Simulation summary

Formula; Space group; System; Functional; Generalised configuration coordinate offset ΔQ between the 0 and -1 charge states [amu^½ Å]; Largest atomic displacement between the 0 and -1 charge states [Å]
magnesium oxide; #225; Ni-for-Mg substitution (Ni(Mg)), total magnetic moment 2 μB for q = 0 and 1 μB for q = -1; DD-r2SCAN; 1.39; 0.14